Tl2Au2Rb [C2/m] by r2SCAN => mean Bader effective charge QB of Rb 0.77 e, mean Bader effective charge QB of Au -0.55 e, mean Bader effective charge QB of Tl 0.17 e
LaCuAl3 [I-4m2] by r2SCAN => cell volume per atom 19.9 Å³ per atom
Pu3CrRb2O12 [C2/m] by r2SCAN => magnetic moment 0.44 μB per atom
V2TaTe6 [C2/m] by r2SCAN+rVV10 => magnetic moment 0.00 μB per atom